First-principles data

r²SCAN+rVV10 run on α-cristobalite SiO2(101) slab bearing 4.9 single silanols (≡Si-OH) per square nanometer of surface, band of the umbrella of CH3 bonded to C (2 modes per cell) at the reacting site after the step O-HfCl3* + iPrOH → O-HfCl2(OiPr)* + HCl (earlier: HfCl4 binds at O-H and loses Cl as HCl), 1.6 nm² surface cell (remark: such values missed their lab check in r2SCAN+rVV10; the product may have lower forms) finished: harmonic wavenumber of the band's lowest mode = 1380 cm-1, harmonic wavenumber of the band's highest mode = 1396 cm-1
r²SCAN+rVV10 run on otherwise H-covered Ge(110), band of the bend of GeH bonded to three Ge (4 modes per cell) beside the reacting site before the step BH3(g) → BH2* + H* (at two bonded surface atoms (bare Ge and bare Ge)), 1.4 nm² cell finished: harmonic wavenumber of the band's lowest mode = 565 cm-1, harmonic wavenumber of the band's highest mode = 581 cm-1
r²SCAN+rVV10 run on amorphous InGaZnO4 with a surface OH density of 6.9 nm⁻², band of the wag of CH2 bonded to C and N (mixed with the umbrella of CH3 bonded to C; 2 modes per cell) at the reacting site before the step O-SiH2(NEt2)* + H2O → O-SiH2(OH)* + HNEt2 (earlier: SiH2(NEt2)2 binds at O-H and loses NEt2 as HNEt2), 1.2 nm² surface cell (remark: such values missed their lab check in r2SCAN+rVV10; one small patch, and a learned potential made the glass) finished: harmonic wavenumber of the band's lowest mode = 1368 cm-1, harmonic wavenumber of the band's highest mode = 1399 cm-1
r²SCAN+rVV10 run on Si(100)-(2×1), with one H on each dimer atom, band of the symmetric N-C stretch of CH3 bonded to N (2 modes per cell) at the reacting site after the step Si-H* + HfCp(NMe2)3 → Si-Hf(C5H5)(NMe2)2* + HNMe2, 1.2 nm² cell (remark: the product may have lower forms) finished: harmonic wavenumber of the band's lowest mode = 955 cm-1, harmonic wavenumber of the band's highest mode = 961 cm-1
r²SCAN+rVV10 run on β-Si3N4(10-10) with 4.5 NH2/nm² and 4.5 NH/nm², band of the wag of NH2 bonded to Si (mixed with the motion of the slab's own bonds; 6 modes per cell) at the reacting site before the step N-H* + HfCl4 → N-HfCl3* + HCl, 1.3 nm² surface cell (remark: such values missed their lab check in r2SCAN+rVV10; less sure, as it couples to atoms that were held) finished: harmonic wavenumber of the band's lowest mode = 697 cm-1, harmonic wavenumber of the band's highest mode = 731 cm-1